## Nb4Mn (space group I4/m)
r2SCAN+rVV10 results
DOS within ~0.2 eV of EF: 0.858 states/eV per atom

## BaSrAgSb (space group F-43m)
HLE17 results
effective mass of electrons: 0.21 m_0

## Ba3Hg4Ge2 (space group C2/m)
PBEsol results
DOS within ~0.2 eV of EF: 0.431 states/eV per atom

## LiAl2IO6 (space group R3)
PET-OMat-S (machine-learned potential) results
remark: without LO-TO splitting
maximum zone-center phonon frequency (no LO-TO splitting): 723 cm⁻¹